Simulation summary

crystal	space group	theory	remark	result
tetragonal RbMg4Sb2As	No. 123	r²SCAN+SOC	-	VB spin splitting 0.00 meV; valence-band spin-splitting strength α_v 0.00 eV Å; spin-orbit-induced spin splitting in the conduction band 0.00 meV; CB spin-splitting coefficient α 0.00 eV Å
monoclinic Au3In2Bi2	No. 12	r²SCAN+rVV10	-	reflectance at 450 nm 69 %; reflectance at 550 nm 73 %; reflectance at 633 nm 75 %; reflectance at 650 nm 75 %
Zr2Cu2Zn15	R-3m	r2SCAN meta-GGA	-	mean imaginary part of the interband dielectric function from 800 to 2500 nm 42
Na2Ag3OsO6	C2/m	r2SCAN meta-GGA	-	electron effective mass perpendicular to the ab plane 0.49 mₑ; electron effective mass along a 1.4 mₑ; electron m* (∥ b) 5.2 mₑ
tetragonal SrIrCuSi2	No. 119	r2SCAN meta-GGA	-	Sr 4d partial density of states at the Fermi level per eV per Sr atom 0.38; Ir 5d partial density of states at the Fermi level per eV per Ir atom 0.51; Cu 3d partial density of states at the Fermi level per eV per Cu atom 0.14; Si 3p partial density of states at the Fermi level per eV per Si atom 0.35
tetragonal SrNi4Si2	No. 140	r2SCAN meta-GGA	-	E_form -0.42 eV atom⁻¹
rhombohedral Ac2IrTe	No. 166	r²SCAN+rVV10	-	E_form -1.25 eV atom⁻¹
monoclinic La2Cu7Ga3	No. 10	r2SCAN meta-GGA	-	imaginary part of the dielectric constant due to interband transitions at 3 eV 9.7; imaginary part of the dielectric constant due to interband transitions at 5 eV 9.0
trigonal ordered Ba0.5Sr0.5AgAs	No. 164	r²SCAN+rVV10	-	magnitude of C_Q(Sr) 1.48 MHz; frequency of the uppermost Sr NQR line 0.246 MHz; main component V_zz of the EFG tensor at Ag 19.6 ×10²¹ V/m²; Ag quadrupolar asymmetry parameter η_Q 0.00; main component V_zz of the EFG tensor at As -9.74 ×10²¹ V/m²; As quadrupolar asymmetry parameter η_Q 0.00
monoclinic Tl2ZrI2Br4	No. 12	r²SCAN+rVV10	-	hole effective mass at 14° from the normal to the bc plane 1.1 mₑ; hole effective mass at 14 degrees from the crystallographic c direction 1.4 mₑ; b-axis hole effective mass 3.8 mₑ
monoclinic SrAg3Al3	No. 11	r2SCAN meta-GGA	-	CIE 1976 lightness 84; CIELAB a* 0.00; CIELAB b* -1; C*_ab 1
monoclinic Ra4RhI4	No. 12	r²SCAN+rVV10	-	average Bader charge of Ra 1.30 e; average Bader charge of Rh -1.96 e; average Bader charge of I -0.81 e
orthorhombic LaFeSi2	No. 63	r2SCAN meta-GGA	With all its spins parallel, the crystal lies 22 meV per spin above this order in r2SCAN, which is far less than in the model. So its spins don't follow the model, and none of these values can be relied on	site-averaged Fe spin moment (incl. induced contributions) 2.09 μ_B
KAuCO3	Ibca	r2SCAN meta-GGA	-	average Bader charge of K 0.88 e; average Bader charge of Au 0.49 e; average Bader charge of C 2.33 e; average Bader charge of O -1.23 e
orthorhombic Mg5Ni6Ge	No. 71	r2SCAN meta-GGA	-	worst-axis ρ_0λ 11.5 ×10⁻¹⁶ Ω m²
tetragonal CsMnIn2Br5	No. 140	r²SCAN+U+rVV10	-	magnetic moment per atom 0.00 μB/atom